Within HSE06, a Cr-on-Si substitution (Cr_Si) in beta-SiC (3C polytype, charge +1, spin 1/2, about D2d symmetry, nucleus: Si with 4 C at 1.88 to 1.90 Å, 3.1 Å from the atom with the most spin, mean of 8 alike) (remark: the isotropic part lacks core polarization) is found to have a ²⁹Si principal hyperfine coupling constant (smallest in magnitude) of -21.7 MHz, an intermediate-magnitude principal value of the ²⁹Si hyperfine tensor of -22.1 MHz and a ²⁹Si HF tensor principal value A_ii (largest in magnitude) of -27.1 MHz.